Calculated properties

Within r2SCAN+rVV10, ZnSnSbAs (I2_12_12_1, #24) (T/K = 300) is found to have a frequency below which heat is carried (50%) of 35 cm-1 and a frequency below which heat is carried (90%) of 82 cm-1.
Rh3Pb2Se2 (R-3m, #166) was studied in DFT-r2SCAN, where its plasma energy (a) equals 2.7 eV and its plasma energy (c) equals 2.4 eV.
Sr2GeN2 (Cmce) was studied in HSE06 + SOC, where its undoped Seebeck coefficient (a, 300 K) equals -20 μV/K, its undoped Seebeck coefficient (a, 600 K) equals -22 μV/K, its undoped Seebeck coefficient (a, 900 K) equals -24 μV/K, its undoped Seebeck coefficient (b, 300 K) equals 54 μV/K, its undoped Seebeck coefficient (b, 600 K) equals 69 μV/K and its undoped Seebeck coefficient (b, 900 K) equals 73 μV/K.
half-Heusler NbCoSn was studied in HSE06 + SOC, where its undoped carriers of each sign (900 K) equals 9.3e+16 per cm³.
Within r2SCAN+rVV10 and r2SCAN, GeAsS (Pnna, #52) is found to have an electron Frohlich coupling of 0.474, an electron polaron binding of 12 meV, an electron polaron mass of 0.50 m_e, a hole Frohlich coupling of 0.578, a hole polaron binding of 14 meV and a hole polaron mass of 0.81 m_e.
Within DFT-r2SCAN, CuV2S4 (Fd-3m) is found to have a net magnetic moment of 0.43 μB/atom.
HgO2 (mercury peroxide) (C2/m, #12) was studied in r2SCAN+rVV10, where its mean on site force constant (Hg) equals 200 N/m and its mean on site force constant (O) equals 213 N/m.
Within r2SCAN+rVV10 and r2SCAN, InSbSe (Cm, #8) is found to have an elastic constant (C11) of 26.4 GPa, an elastic constant (C12) of 10.3 GPa, an elastic constant (C13) of 12.6 GPa, an elastic constant (C22) of 66.7 GPa, an elastic constant (C23) of 15.0 GPa and an elastic constant (C33) of 37.1 GPa.
KSmPdO3 (C2/m, #12) was studied in DFT-r2SCAN, where its highest phonon frequency equals 748 cm-1, its highest longitudinal phonon frequency at gamma equals 748 cm-1, its mean phonon frequency equals 271 cm-1, its Debye temperature of the mean phonon frequency equals 520 K, its widest phonon gap equals 58 cm-1 and its zero point energy equals 50.4 meV/atom.
Within r2SCAN+rVV10, Hg2CdTe2S (Cmc2_1, #36) is found to have a nearest neighbours (Cd–S) of 2.53 Å, a nearest neighbours (Hg–S) of 2.58 Å and a nearest neighbours (Hg–Te) of 2.81 Å.
Within r2SCAN and r2SCAN+rVV10, LiGaBr3 (P21/m) is found to have an electronic permittivity of 3.57, an ionic permittivity of 4.99, a refractive index of 1.89, a birefringence of 0.031, a reflectance below the gap of 0.095 and an electronic polarisability of 14.6 Å³ per formula unit.
Mo3Se4S2 (P3m1, #156) was studied in r2SCAN + SOC (remark: The undoped crystal's own electrons and holes change the coefficient by 10 μV/K or more up to 10¹⁸ per cm³ at 600 K and up to 10¹⁹ at 900 K, and the second set's often at heavier doping and lower temperature too. Those values, of which some even have their sign reversed, hang on the gap, and on giving electrons and holes the same relaxation time. r2SCAN usually makes a gap too narrow. HSE06 gives these bands a gap of 0.83 eV), where its undoped carriers of each sign (300 K) equals 1.1e+15 per cm³, its undoped carriers of each sign (600 K) equals 5.2e+17 per cm³ and its undoped carriers of each sign (900 K) equals 5.4e+18 per cm³.